Simulation summary

Formula & System & Theory & Remark & Result \\
\hline
near-interface Ge dangling-bond defect backed by one Ge and two Si at SiO₂ on relaxed Si₀.₅Ge₀.₅(001) & 0.5 Å into the Si0.5Ge0.5 from interface 2, total charge 0, reaction: Ge-H → H in one of that atom's back bonds & DFT (r2SCAN) & one path at one site in one model; the same calculation in HSE06 missed its lab check & Ea,fwd 1.41 eV \\
an As dangling bond (backed by one As, one Ga and one In) near the interface of Al2O3 on As-terminated In0.5Ga0.5As(001) & 1.3 Å into the In0.5Ga0.5As from interface 1, the upper As-terminated (001) face of In0.5Ga0.5As against Al2O3, total charge 0, reaction: among the atoms of As• + HCl, a step that breaks Al-O and Cl-H and forms As-H, Al-Cl, O-Al, O-Al, Al-O and Al-Cl & HISS & one path at one site in one model; a more direct path may be much lower; may include a change elsewhere in the stack; not checked against measurements & Ea,fwd 0.11 eV; barrier height for the reverse reaction 2.26 eV \\
SiO₂/Si(001) (model 3) & Si dangling bond (backed by three Si, a centre of the Pb family) near the interface, 0.9 Å into the Si from interface 1, total charge 0, reaction: Si-H + HF → Si-F + H2 & hybrid DFT (HSE06) & one path at one site in one model; not checked against measurements & Ea,fwd 1.63 eV \\